Simulation summary

PBEsol, with the gap widened to HSE06's predicts that perovskite KMgH₃ has an electronic dielectric constant with a scissor shift to the HSE06 band gap of 3.3 and a static dielectric constant ε0 with a scissor correction to the HSE06 gap of 9.0.

r2SCAN gives Li2ThN2 (space group P-3m1) a computed VBM–CBM gap of 2.61 eV.

HSE06 gives AcTaO₄ (space group I4₁/a) a computed VBM–CBM gap of 6.57 eV.

r2SCAN gives LaMgPt (space group P-62m) a vF of 3.41 10⁵ m/s.

r2SCAN gives RbK₇ZnSn (space group P3m1) a V/N of 63.8 Å3/atom.

r2SCAN gives YCl₃ (space group P6₃/m) a net spin moment of 0.00 μ_B/atom.

PBEsol predicts that Zr2ZnGa3Al2 (space group I4mm) has a mass per unit volume of 6.34 g/cc and a Fermi-level density of states of 0.23 per eV per atom.

r2SCAN predicts that LuNi₂B (space group P6₂22) has a spin polarization of the current (negative for minority spin) of 0.0 %, a ħω_p (minimum over directions) of 1.58 eV, a maximum directional plasma frequency ωp,max of 2.25 eV, a ρ × λ of 41.2 10⁻¹⁶ Ω m², a best-axis ρλ product of 29.7 10⁻¹⁶ Ω m² and a worst-axis ρλ product of 51.1 10⁻¹⁶ Ω m².

HSE06 predicts that ZnAlBO₄ (space group I4̄) has a V/N of 10.1 Å3/atom.

phonons alone in r2SCAN, at 300 K predicts that Th₂Sb₂AsS (space group P4mm) has an electronic mean free path ℓ at T = 300 K calculated with r²SCAN of 12.2 nm.

r2SCAN gives In₂IBr (space group C2/m) (remark: without LO-TO splitting) a highest-frequency Γ mode without LO–TO splitting of 93 1/cm.

DD-r2SCANH with spin-orbit coupling gives CaWN₃ (space group P1) an offset of the lowest direct gap above the band gap computed with DD-r²SCANH of 0.20 eV.

PBEsol gives LiAg₂ (space group P3̄m1) an electron-phonon resistivity at 300 K of 3.9 μΩ-cm.

r2SCAN gives RbCr₃As₃ (space group P2₁/m) a largest local moment of 2.63 μ_B, a net magnetization of 0.17 T, an unsigned degree of spin polarisation at EF of 69 % and an energy of the lowest non-ferromagnetic order relative to the ferromagnetic state of -144 meV per magnetic atom.

HSE06 gives SrCaZnBiAs (space group Cmc2₁) a V/N of 28.9 Å3/atom.

r2SCAN gives cryolithionite (Na₃Li₃Al₂F₁₂) a static εr of 5.2.

r2SCAN gives Th₂SnON (space group I4̄m2) an electrical resistivity of a square nanowire 8 nm wide at 300 K (r2SCAN) of 34.4 μΩ-cm.

derived from a calculation of effective masses (r2SCAN on HSE06's structure, without spin-orbit coupling) gives sulvanite-type Cu₃TaTe₄ an n-type Fermi surface complexity factor Nv*K* of 3.4.

r2SCAN gives Mg₂Cd (space group I4₁/amd) an enthalpy of formation of -0.07 eV atom⁻¹.

r2SCAN+D4 gives Si2CN2H2 (space group Cmc21) a net spin moment of 0.00 μ_B/atom.

r2SCAN gives Hg₉O (space group R3̄m) (wavelength: 633, thickness: 10) a lowest principal plasma energy of 4.13 eV, a ratio of the two largest principal plasma energies (smaller/larger) of 1, a 633 nm reflectivity of 53 %, a LSPR quality factor −ε′/ε″ (λ = 633 nm) of 0.52, a CIELAB L* of 76 and a CIELAB a* of 5.

HSE06 predicts that LiGeBO₄ (space group I4̄) has a computed minimum vertical gap between the valence and conduction bands of 7.11 eV, a mass per unit volume of 3.66 g/cc and an energy relative to competing phases of -26 meV/atom.

r2SCAN+rVV10 gives CaAg2HgCl6 (space group R-3) a V/N of 24.9 Å3/atom.

DD-r2SCANH with spin-orbit coupling predicts that RbClO₂ (space group Cmcm) has an offset of the lowest direct gap above the band gap computed with DD-r²SCANH of 0.38 eV.